Li7CaCo10Al12 [Amm2]; r²SCAN; heat of formation -0.3 eV/atom
CsLi₂Sb [P3̄m1]; r2SCAN+rVV10; bulk elastic modulus 13 GPa
Ca4ReN4 [P-1]; r²SCAN; ρ_calc 4.85 g/cc; energy above the convex hull of competing phases 76 meV atom⁻¹; crystal binding energy relative to isolated atoms 4.82 eV/atom
Cu₂CdSnTe₃S [Cm]; HSE06; calculated minimum direct energy gap 0.73 eV; calculated band gap with SOC 0.59 eV
Cu₃Ge₂Nb₂O₁₂(001) slab [P1]; r2SCAN+U (remark: may be polar); γ_surf 0.8 J/m2
BaTiN₂ [P4/nmm]; r²SCAN; volume 16 Å3/atom
CaBi7V8O32 [P1]; HSE06; calculated band gap with SOC 1.28 eV
Bi(TeO₃)I [P2₁/c]; HSE06; calculated minimum direct energy gap 3.47 eV; calculated band gap with SOC 2.92 eV; ρ_calc 6.28 g/cc; energy above the convex hull of competing phases -3 meV atom⁻¹
Sc2Ta3C5 [C2/m], (31-2) surface; r²SCAN; γ_surf 1.6 J/m2
Cs₅HI₄(121) slab [P4/m], against: Si; band alignment in G0W0 (on r2SCAN's bands) (remark: about 0.6 eV less on a face of like energy; the crystal distorts in a learned potential); IP (G0W0) 5.48 eV; G0W0 electron affinity 0.17 eV; VBO relative to Si (G_0W_0, lowest-energy facet, positive for a VBM below that of Si) -0.45 eV; lowest carrier injection barrier from silicon in single-shot GW -0.45 eV
Ba₃In₂O₆ [R3̄c]; HSE06; magnetic moment per atom 0.0 μB/atom
TaMoS₃(101̄) slab [P2₁/m], slab: large; learned potential, on a structure that it relaxed and DFT didn't; machine-learning force field (MLFF) adsorption energy ΔE_ads of H at a geometry relaxed only with the MLFF 0.12 eV; machine-learning force field (MLFF) adsorption energy ΔE_ads of N at a geometry relaxed only with the MLFF 2.91 eV; adsorption energy of H relative to that of N from a machine-learned potential, on a structure relaxed with that potential rather than DFT -2.79 eV
PdHf7O16 [P1]; r²SCAN; heat of formation -3.3 eV/atom
CsGa(SO4)2 [P-3], (0001) surface; band alignment in G0W0 (on r2SCAN's bands); E_vac − E_VBM (G0W0, lowest-energy surface) 7.54 eV; depth of the G0W0 conduction band minimum below the vacuum level at the most stable surface -1.27 eV
AlVO3 [R-3], (01-12) surface; r²SCAN; γ_surf 1.5 J/m2
GeSi₃O₈ [Cc]; HSE06; calculated Eg 6.8 eV
HfTi₃N₄ [Cmmm]; HSE06; calculated Eg 0.0 eV
GaAl₃O₆ [R3̄]; HSE06; volume 9 Å3/atom
ScTi₄N₄ [C2/m]; r²SCAN; magnetic moment per atom 0.0 μB/atom
K4Bi3SbO12 [R-3]; HSE06; calculated Eg 2.8 eV
ThHfC₂ [R3̄m]; PBEsol; heat of formation -0.5 eV/atom
LiCaMg4Cr4Si5O20(AsO4) [I-4c2]; r2SCAN+U; energy gain of the FM state over the most stable alternative spin configuration -1 meV per magnetic atom
KVN₂ [R3]; r²SCAN; calculated Eg 1.1 eV
LiSn₃ [R3̄m]; r²SCAN; volume 30 Å3/atom
Ti₅Si₄ [P4₁2₁2]; r²SCAN; magnetic moment per atom 0.0 μB/atom
RhPtP(100) slab [F4̄3m]; RPBE; DFT-RPBE adsorption energy E_ads of S -0.97 eV
Ba3Sr3In2Ir2O12 [R32]; r²SCAN; ρ_calc 7.43 g/cc; energy above the convex hull of competing phases 28 meV atom⁻¹; crystal binding energy relative to isolated atoms 5.19 eV/atom
FeTi₃O₇ [P1̄]; r²SCAN; bulk elastic modulus 199 GPa
Ru₄ZnAl₂Sn(112) slab [P4/mmm]; r2SCAN+rVV10; γ_surf 2.3 J/m2
Ba2Fe2O5 [Imma]; r2SCAN+U; volume 15 Å3/atom
Sr3Nb6Cl2F18 [P-3m1]; r²SCAN; heat of formation -3.2 eV/atom
CsAlGeO₄(100) slab [Pna2₁]; r²SCAN; ionization potential (IP) 5.7 eV